First-principles data

At the DFT-PBEsol level, a neutral molybdenum-on-tantalum antisite defect (MoTa) in Ti2TaMo2 (R-3m) (35 atoms/cell) shows a density of states within about 0.4 eV of the Fermi level of 1.120 states/eV per atom.

At the DFT (r2SCAN) level, B substituting for Al (site 1 of 3) in GaAl5As6 (C222) (1 in 10) shows a lattice constant a of 5.609 Å, a lattice constant b of 16.78 Å, a lattice constant c of 5.613 Å, a mean distance from the doped site to its 4 nearest neighbours of 2.176 Å and a change in volume per atom of -3.706 %.

According to HISS+SOC, Pb4SnS3Se2 (010) (Imm2) (11.9 Å thick layer) (remark: doubtful: it includes the strain energy of another functional's geometry) has a surface energy of 0.0 J/m².

According to DFT-PBEsol, the (100) surface of TiTaW4 (Cmmm) (4.5 Å film) has a density of states within about 0.2 eV of the Fermi level of 1.473 states/eV per atom.

At the vdW-DF2 level, the (11-20) surface of LaZn2As2 (P-3m1) (8.5 Å film) shows a calculated band gap of 0.0 eV.

At the PBEsol+SOC level, gadolinium orthogallate (C2/m) shows a largest spin moment on one atom of 6.733 μB and a largest orbital moment on one atom, in size of 0.016 μB.

According to DFT (r2SCAN), ZnGa2S2TeSe (P1) has a shear modulus (Hill average) of 27.32 GPa, a Young's modulus (Hill average) of 68.36 GPa, a highest zone-centre vibration of the computed cell of 343.4 cm⁻¹, an energy of mixing from ZnGa2S2Te2 and ZnGa2S2Se2 in the P1 structure of 4.948 meV/atom, a Poisson's ratio (Hill average) of 0.251 and a longitudinal speed of sound in a polycrystal of 4.197 km/s.

According to WC, Ca2PF (010) (Pmmn) (8.5 Å thick layer) (remark: doubtful: it includes the strain energy of another functional's geometry) has a surface energy of 0.7 J/m².

At the r²SCAN+SOC level, niobium on the vanadium site (Nb(V)) (next to 4 Pt and 10 V) in V7Pt (I4/mmm) (site fraction 1/28) shows a substitution energy of 0.2 eV.

According to OFR2, CuAuLi8 (I4_1/a) (remark: doubtful: it includes the strain energy of another functional's geometry) has an energy of mixing from AuLi4 and CuLi4 in the I4/m structure of 0.416 meV/atom.

At the DFT (r2SCAN) level, the (100) surface of Ti2Ag3 (P4/nmm) (8.3 Å film) shows a calculated band gap of 0.0 eV.

At the r²SCAN+SOC level, CsCl-type RhIn shows a density of states within about 0.4 eV of the Fermi level of 0.486 states/eV per atom.

At the hybrid DFT (HSE06) level, HfTiNbSn (110) (P4mm) (12.3 Å thick layer) shows a density of states within about 0.2 eV of the Fermi level of 0.657 states/eV per atom.

According to HISS, TaRhP (001) (Pnma) (3.6 Å thick layer) has a work function of 4.0 eV.

According to vdW-DF, Ta2NbAsP2 (Amm2) has a density of states within about 0.2 eV of the Fermi level of 0.183 states/eV per atom.

According to hybrid DFT (HSE06), a neutral Pt vacancy (site 1 of 4) in Ca3LaPt8 (P3m1) (36-atom cell, from the pure elements) (remark: doubtful: it includes the strain energy of another functional's geometry) has a formation energy of 1.5 eV.